First-principles data

* RbSbF$_6$ (R$\bar{3}$): PBEsol atomic volume 17 Å^3/atom
* CoSn (Pm$\bar{3}$m): LDA atomic volume 14 Å^3/atom
* Ba$_2$F$_2$ClI (P4mm), under uniaxial strain of +0.5% in the [110] direction: PBEsol atomic volume 26 Å^3/atom
* ordered Sn$_{0.1}$Ge$_{0.9}$ (R3m), under uniaxial strain of -2.4% in the [1$\bar{1}$00] direction: PBEsol atomic volume 24 Å^3/atom